{"compound": "triclinic CuV2F12", "space_group": "P-1", "method": "r2SCAN+U+rVV10", "other spins edge below the valence band top [eV]": 0.61, "other spins edge above the conduction band bottom [eV]": 0.03}
{"compound": "monoclinic NaTl2NpS4", "space_group": "P2/m", "method": "r2SCAN+rVV10", "other spins edge below the valence band top [eV]": 0.19, "other spins edge above the conduction band bottom [eV]": 1.03}
{"compound": "monoclinic CrP2O8", "space_group": "C2/c", "method": "r²SCAN", "other spins edge below the valence band top [eV]": 0.73, "other spins edge above the conduction band bottom [eV]": 1.86}
{"compound": "MgV3O(PO4)3", "space_group": "P21", "method": "r2SCAN+U", "other spins edge below the valence band top [eV]": 1.94, "other spins edge above the conduction band bottom [eV]": 1.57}
{"compound": "RbCrSnTe3", "space_group": "P21/m", "method": "r2SCAN+rVV10", "other spins edge below the valence band top [eV]": 0.08, "other spins edge above the conduction band bottom [eV]": 0.85}
{"compound": "triclinic Sb5(PO4)6", "space_group": "P1", "method": "r²SCAN", "other spins edge below the valence band top [eV]": 0.91, "other spins edge above the conduction band bottom [eV]": 1.76}
{"compound": "CaPa2MoO8", "space_group": "Cmmm", "method": "r²SCAN", "other spins edge below the valence band top [eV]": 2.33, "other spins edge above the conduction band bottom [eV]": 0.69}
{"compound": "trigonal Fr2PaCl6", "space_group": "P-3m1", "method": "r2SCAN+rVV10", "other spins edge below the valence band top [eV]": 3.16, "other spins edge above the conduction band bottom [eV]": 0.40}
{"compound": "monoclinic CuCrV4O12", "space_group": "C2", "method": "r2SCAN+U", "other spins edge below the valence band top [eV]": 0.11, "other spins edge above the conduction band bottom [eV]": 0.06}
{"compound": "GdWO4I", "space_group": "C2/m", "method": "r²SCAN", "other spins edge below the valence band top [eV]": 0.02, "other spins edge above the conduction band bottom [eV]": 0.01}
{"compound": "SrCuZnF6", "space_group": "C2", "method": "r2SCAN+U", "other spins edge below the valence band top [eV]": 0.51, "other spins edge above the conduction band bottom [eV]": 2.10}
{"compound": "cubic GaMo4Te4Se4", "space_group": "F-43m", "method": "r²SCAN", "other spins edge below the valence band top [eV]": 0.01, "other spins edge above the conduction band bottom [eV]": 0.83}